1. In1 N4 Sc2 Y1 in I4/mmm, tetragonal, -4.5% uniaxial strain along [110], other dimensions held: GGA-PBE energy difference ΔE with respect to the unstrained lattice 30.03 meV/atom, uniaxial stress (tension positive) -17.27 GPa
2. Hf1 Nb2 O8 Zr1 in C222, orthorhombic: SevenNet-0 (machine-learned potential) bulk elastic modulus 154 GPa
3. C5 Si4 Ti1 in I-4m2, tetragonal: r²SCAN atomic volume 11 Å³ per atom
4. NaLi5P2 in P3m1: AM05 (remark: doubtful: it includes the strain energy of another functional's geometry) heat of formation -0.6 eV atom⁻¹
5. WReS3Te in P3m1: DFT-LDA density of electronic states g(E) within roughly 0.2 eV on either side of the Fermi level 0.346 states/eV per atom
6. 6H-silicon carbide in P6_3mc, hexagonal: r2SCAN+D4 effective mass of electrons 0.48 mₑ [measured: electron mass 0.61 m_e (6H)]
7. In2 N5 Sc2 Y1 in Cmcm, orthorhombic: r²SCAN D_calc 6.272 g/cm³, mean NN distance 2.284 Å, unit-cell parameter a 4.667 Å, b lattice parameter 23.24 Å, unit-cell edge length c 4.672 Å
8. CoWP in Pnma, +1.2% biaxial strain in the (001) plane: GGA-PBE density of electronic states g(E) within roughly 0.4 eV on either side of the Fermi level 0.630 states/eV per atom, energy difference ΔE with respect to the unstrained lattice 4.775 meV/atom, average in-plane stress (σxx + σyy)/2 (tensile > 0) 5.183 GPa
9. YSc4AlN6 in P4mm, +2% biaxial strain in the (001) plane: GGA-PBE (remark: doubtful: the average over energy may be far from the value at the Fermi level itself, and can even change the other way) density of electronic states g(E) within roughly 0.4 eV on either side of the Fermi level 0.030 states/eV per atom
10. InN (indium nitride): B3LYP calculated Eg^dir 0.973 eV [measured: band gap 0.7 eV (300 K, direct)]
11. Ca2CoAg in P4/mmm, +1% biaxial strain in the (001) plane: GGA-PBEsol net magnetic moment μ 0.2 μB per atom
12. Ga1 In4 P5 in Imm2, orthorhombic, +1.5% uniaxial strain along [001]: GGA-PBEsol atomic volume 24 Å³ per atom
13. Al1 As2 Ga2 Sb1 in Imm2, orthorhombic, -0.75% uniaxial strain along [100]: r²SCAN atomic volume 25 Å³ per atom
14. Al1 In1 N2 in R-3m, rhombohedral: GGA-PBE atomic volume 11 Å³ per atom
15. As1 Ga1 In1 N1 in Pmm2, orthorhombic, -3% biaxial strain in the (100) plane, other dimensions held: GGA-PBEsol density of electronic states g(E) within roughly 0.2 eV on either side of the Fermi level 0.193 states/eV per atom, ⟨vF⟩ 4.424 10⁵ m/s, average in-plane stress (σxx + σyy)/2 (tensile > 0) -7.628 GPa
16. O9 Re1 W2 in P-3m1, trigonal: DFT-LDA atomic volume 13 Å³ per atom